DFT results

With HSE06 on r2SCAN+rVV10 geometries, we obtain for layered hexagonal (held flat) GaN with Ca on 8.33% of the cation sites and Ti on 8.33% of the cation sites (clamped to the wurtzite phase's (0001) plane at +2% biaxial strain, one quasi-random Ga40Ca4Ti4N48 cell) (remark: not checked against measurements) a valence band maximum relative to that of the wurtzite film, aligned at the anions of 0.47 eV and a CBM relative to the wurtzite film's CBM (anion-aligned) of 0.24 eV.

Calculations on a Si atom (in SiH3; bonded to 3 H, and to Al of the surface) of the adsorbed product of the step SiH4 → SiH3* + H* on pristine aluminum (111) substrate (adsorbate coverage of 0.91 per nm²) with r2SCAN on r2SCAN+rVV10 geometries (remark: the product may have lower forms) yield a ground-state Bader charge of Si of 1.43 e, a net Bader charge of the core-ionized silicon atom, core-hole charge included of 0.80 e and a screening electrons gained by the adsorbate with the core hole (Bader count, which overstates charge transfer) of 0.58.

With r²SCAN, we obtain for the 90 O atoms in amorphous gallium zinc oxide with an atomic Ga:Zn ratio of 1:1 (defect-free, melt-quenched sample 7) (remark: not checked against measurements; a learned potential made the glass) an initial-state ΔBE(O 1s), avg. of the 35 atoms bonded to 2 Ga + 1 Zn vs. avg. of all O of 0.02 eV, an initial-state ΔBE(O 1s), avg. of the 11 atoms bonded to 2 Ga + 2 Zn vs. avg. of all O of 0.12 eV, a mean initial-state O 1s BE shift of the 9 atoms with 3 Ga nearest neighbors (vs. the overall O mean) of 0.14 eV, an initial-state ΔBE(O 1s), avg. of the 16 atoms bonded to 1 Ga + 2 Zn vs. avg. of all O of -0.33 eV, an initial-state ΔBE(O 1s), avg. of the 15 atoms bonded to 1 Ga + 3 Zn vs. avg. of all O of 0.18 eV and a mean initial-state O 1s BE shift of the 4 atoms with 4 Zn nearest neighbors (vs. the overall O mean) of -0.21 eV.

With r²SCAN, we obtain for an In atom (neighbours O at 2.11, 2.12, 2.14 and 2.19 Å; H at 1.82 Å; nearest metal Zn at 2.95 Å; 1.82 Å from the defect) at interstitial H (charge -1; as H on metal; nearest metals In at 1.8 Å, Zn at 2.0 Å, Ga at 2.7 Å, In at 2.8 Å and Zn at 2.9 Å) in a-InGaZnO (In:Ga:Zn = 3:1:2) (remark: not checked against measurements; a learned potential made the glass; usually not the lowest form at this charge; includes a lasting rearrangement of the glass; without the cell's charged background, about 0.2 eV higher per unit of positive charge; with the core hole its sign may differ) an In 1s XPS binding energy shift (initial-state approximation) referenced to the mean of all In sites in the defect-free film of 0.04 eV and an In 1s binding energy shift in the initial-state approximation, relative to the same atom without the defect of -0.11 eV.

With r²SCAN, we obtain for Na on Al's site in AlSb (F-43m) (charge -2) a Na off-centering distance d_off of 0.03 Å.

With rev-vdW-DF2 on r2SCAN+rVV10 geometries, we obtain for the reaction Si-Si + H2S → Si-SH + H-Si of one molecule with one Si-Si bond in hydrogenated amorphous silicon carbide (SiC:H) with 42% H (modelled as Si40C44H60) (at one 2.39 Å bond picked for a low product, with the attacked Si bonded to 2 C and 2 Si, and the leaving Si to 1 H, 2 C and 1 Si at angles of 98°, 116° and 116° to the bond) (remark: barely checked against measurements; the glass is a bond-switching model; other bonds change too; probably about 0.2 eV too low, to judge by coupled cluster on molecules) a relative TS energy ΔE_TS (w.r.t. the gas-phase reactant and guest-free glass) of 1.87 eV and an E_act with respect to the molecule's most favorable state next to the bond of 1.45 eV.

Calculations on an O vacancy with added F near the interface of amorphous SiO2 on amorphous InGaZnO4 (model 2) (3.2 Å into the amorphous InGaZnO4 from interface 1) with HSE (remark: one site in one model; a nearby site is lower; a lower state of another sort isn't counted; a lower structure may be missing; includes a wider rearrangement of the stack; not checked against measurements) yield a F binding energy relative to interstitial F 7.0 Å into a-InGaZnO4, positive if bound, E_F at the VBM of a-InGaZnO4 of 3.48 eV.

Calculations on the Hf_{Si}–Na_{i} center in α-quartz silica (net spin moment: 1 μB for charge 0, 0 μB for charge -1) with r²SCAN (remark: one charge is never the lowest (negative U); from an extrapolated curve; such values missed their lab check) yield a Franck–Condon relaxation energy in charge state -1 after a vertical transition from charge state 0 of 2.78 eV.

Calculations on the gas-phase silylation ScCp2Cl + SiH4 → Sc(SiH3)CpCl + CpH with ωB97X-D3(BJ) yield a length of the reacting Sc–C bond in the first reactant of 2.44 Å, a Mayer bond order (MBO) of the reactive Sc–C bond in the first reactant of 1.82, a first reactant's Hirshfeld charge on scandium of 0.44 e, a H–Si bond length (reacting bond, second reactant) of 1.48 Å and a MBO(H–Si) for the reacting bond in the second reactant of 0.96.

With rev-vdW-DF2, we obtain for CH3O/Rh(111) with 1.9 acac nm⁻² preadsorbed (1.57 nm² cell, acac: acetylacetonate) a q_ads (Bader) of -0.42 e, an adsorption-induced work function shift Δφ of -0.18 eV and a highest unscaled harmonic adsorbate frequency ω_max of 2998 cm^-1.

Calculations on chlorine interstitial defect in a-In-Zn-O, In/Zn = 2/1 (where at net charge -1 it sits as a chloride ion forming a 2.40 Å Cl–Zn bond plus 2.62 Å and 2.68 Å Cl–In bonds, electron chemical potential at the CBM, referred to (1/2)Cl2) with DD-PBE0 (remark: a learned potential made the glass; not checked against measurements; one site in one model; includes a lasting rearrangement of the glass) yield an energy required to form the defect in charge state -1 of -0.65 eV.

Calculations on the reaction Sc(MeCp)3* → Sc(cyclo[C(CH2)CHCHCHCH])(MeCp)2* + H* on Al/Sc-terminated Al3Sc(111) precovered with 2.5 CH3CH(CH2)CH3 per nm² (2.03 nm² cell) with RPBE//rev-vdW-DF2 (remark: the surface itself rearranges; the layer rearranges into a higher form than its reference, and a lower one may exist; the reactant is unbound in this method, so this means little) yield an activation energy from the adsorbed reactant of 1.90 eV.

Calculations on the La_{Hf}–Y_{Hf} center in HZO (#7) (polar orthorhombic phase, Hf and Zr in alternate (001) planes, charge 0, atom: O with 1 O at 1.49 Å, 1 Zr at 2.15 Å, 1 Y at 2.25 Å and 1 La at 2.49 Å, 2.3 Å from the defect) with r2SCAN ΔSCF (remark: such values missed their lab check; less sure, as charge may have moved towards the hole) yield an O 1s binding energy shift with respect to the corresponding site in the pristine bulk of 2.96 eV, an O 1s XPS chemical shift vs. the mean of all oxygen sites in the defect-free crystal of 2.73 eV and a core-hole screening component of the oxygen 1s XPS chemical shift vs. the same crystallographic site in the defect-free crystal of -0.07 eV.

With HSE06 ΔSCF on r2SCAN geometries, we obtain for Hg on Ga's site in zinc-blende GaAs (F-43m) (charge -1, atom: As with 3 Ga at 2.41 Å and 1 Hg at 2.59 Å, 2.6 Å from the defect) (remark: such values missed their lab check; one k-point can split like atoms by about 0.3 eV) an E_B(As 3d) − E_B(As 3d, perfect crystal) of -0.56 eV.

Calculations on the recoil ejection of HfF3 from the surface of clean amorphous HfO2 after addition of HF at 15.1 nm⁻² (14.88 eV kick of the HfF3 group as a whole away from the surface along its normal, attached through 3 Hf-F bonds, Hf 1.54 Å below the topmost atom, 1.19 nm² cell at 0 K, one trajectory, fragment = kicked atoms with any co-departing ligands, minus dropped ones) with r2SCAN molecular dynamics (remark: may be off, as the trajectory didn't conserve energy well; a learned potential made the glass) yield a kinetic energy of the departing fragment along the surface normal at t = 131.8 fs of 6.58 eV, a kinetic energy of the departing fragment along the surface normal at t = 154.3 fs of 5.20 eV, a kinetic energy of the departing fragment along the surface normal at t = 178.3 fs of 6.00 eV and a kinetic energy of the departing fragment along the surface normal at t = 200.8 fs of 4.91 eV.

With HSE06 ΔSCF on r2SCAN+rVV10 geometries, we obtain for an O atom (in C12H9Co2O6; bonded to C; one of 3 alike) of reacted dicobalt hexacarbonyl tert-butylacetylene (split into C12H9Co2O6 (on N and Si) and H (on N)) on pristine (0001) facet of β-phase Si3N4 (adsorbate coverage of 0.67 per nm²) (remark: its lab check passed, but had no case like this; the surface is metastable, as it has a lower form; other products may be lower; less sure, as electrons probably drifted into a level that the hole pulls down) an O 1s core ionization energy (relative to the vacuum level of the surface with no adsorbate, calibrated using one experimental peak) of 538.46 eV.